{"compound": "InGaZnO4 (amorphous)", "system": "Ga atom (bonded to 4 O; 3.27 Å from the defect) at an O vacancy holding one H (charge +1; as H on metal; the missing O was bonded to 3 In and 1 Ga; nearest metals In at 2.1 Å, In at 2.2 Å, Ga at 2.3 Å, In at 2.3 Å and Ga at 3.3 Å)", "method": "HSE06 on r2SCAN geometries", "remark": "such values missed their lab check; a learned potential made the glass; the sign means little, as η is near 1", "quadrupole coupling C_Q of ⁷¹Ga [MHz]": -14.0}
{"compound": "wurtzite GaN", "space_group": "P63mc", "system": "Sc on Ga's site next to a vacancy of Ga, net spin 2 μB at charge -1 and 1 μB at charge -2", "method": "HSE06 hybrid DFT", "remark": "such values missed their lab check", "relaxation energy (charge -1, from the geometry of charge -2) [eV]": 0.57, "Huang Rhys factor (charge -1, from the geometry of charge -2)": 14, "effective phonon energy (charge -1, along the -1/-2 configuration coordinate) [meV]": 35, "relaxation energy (charge -2, from the geometry of charge -1) [eV]": 0.59, "Huang Rhys factor (charge -2, from the geometry of charge -1)": 13, "effective phonon energy (charge -2, along the -1/-2 configuration coordinate) [meV]": 38}
{"compound": "the reaction star-C4* → CCC* + C* on Al-terminated γ-TiAl(110)", "system": "star-C4: three bare carbon atoms around a fourth", "method": "rev-vdW-DF2", "C-C distance in the transition state (breaking bond) [Å]": 2.25, "magnitude of the transition state's imaginary frequency (rigid slab) [cm-1]": 356, "net Bader charge on the adsorbate in the transition state [e]": -5.29, "zero-point correction to the forward barrier [eV]": -0.06}
{"compound": "an adatom of Li on free-standing monolayer 2H-MoTe2", "method": "HSE06 hybrid DFT", "remark": "the defect holds the carrier little better than the perfect sheet does; such values missed their lab check", "transition level above valence band (0/-1) [eV]": 1.62, "transition level below conduction band (0/-1) [eV]": -0.05, "transition level relative to the vacuum level (0/-1) [eV]": -3.60}